Calculated properties

Compound & Case & Method & Remark & F 1s binding energy shift relative to F bonded to H in gas-phase HF (work function of the adsorbate-free surface added) [eV] \\
\hline
CoSi$_{2}$(111) (bare, Si-Co-Si termination) & F atom (bonded to Si of the surface) of reacted CF3 (split into CF2 (on Co and Si) and F (on Si)), coverage 0.91 per nm² & RPBE ΔSCF on r2SCAN+rVV10 geometries & not checked against measurements; other products may be lower & -4.70 \\